Simulation summary

Sc2OsSn [Fm-3m]
functional: r²SCAN
volume: 18.9 Å³/atom

ordered Cd₀.₈Zn₀.₂S [I4̄]
functional: r²SCAN
volume: 24.1 Å³/atom